First-principles data

| compound | space group | system | theory | smallest-magnitude principal value of the ¹³C hyperfine tensor [MHz] | middle principal component of the carbon-13 HFC tensor (ordered by magnitude) [MHz] | principal ¹³C hyperfine coupling constant of largest magnitude [MHz] | core polarisation term of the ¹³C isotropic HFCC [MHz] |
|---|---|---|---|---|---|---|---|
| 4H-carborundum | P6_3mc, No. 186 | Cl_C–As_Si, 4H polytype, charge +1, spin 1/2, on the hexagonal site of C and the hexagonal site of Si, about Cs symmetry, nucleus: C with 4 Si at 1.83 to 1.90 Å, 1.83 Å from the atom with the most spin | HSE | 26.6 | 26.8 | 30.9 | 0.48 |
| diamond (carbon) | - | point defect Rh_C, charge 0, spin 1/2, about C3v symmetry, nucleus: C with 3 C at 1.48 to 1.52 Å and 1 Rh at 1.83 Å, 3.09 Å from the atom with the most spin, mean of 3 alike | HSE | -2.54 | -3.36 | 5.67 | -2.26 |